Calculated properties

## Mn2Rh2Co2AlGa in P-4m2, 2/2 SL
HSE06 hybrid DFT results
theoretical band gap: 0.0 eV

## AgAu in P4/mmm, 3/3 SL
DFT-LDA results
theoretical band gap: 0.0 eV